TASK run on V_Ga near the Al₂O₃/(110)-oriented In₀.₅Ga₀.₅As interface, interface 1, upper (110) surface of In₀.₅Ga₀.₅As adjoining Al₂O₃: site 1.0 Å within In₀.₅Ga₀.₅As, bonded to 3 As + 1 O (remark: one site in one model; shallow levels aren't counted; the defect moves or rebonds away from this site; includes a wider rearrangement of the stack) finished: energetically favoured charge state with EF at the top of the In₀.₅Ga₀.₅As valence band = 1 e, charge state with the lowest formation energy for EF at the CBM of In₀.₅Ga₀.₅As = -1 e